First-principles data

Formula	Symmetry	Theory	Mean Bi-site bond distance (CN = 6) [Å]
Sc6Bi3TeSe2	C2/m	r2SCAN	2.971